Formula, Symmetry, System, Method, Remark, E_form [eV]
trigonal TiMo₃S₂Se₆, P3m1, "neutral V(S) (site 2 of 2), 48 atoms per supercell, pure elements as reference", r2SCAN, doubtful: it includes the strain energy of another functional's geometry, 3.44